## Au8 In1 Pd2 Sn1 [P$\bar{1}$]
r2SCAN meta-GGA results
mean Sn–neighbor distance (12 nearest neighbors): 2.939 angstrom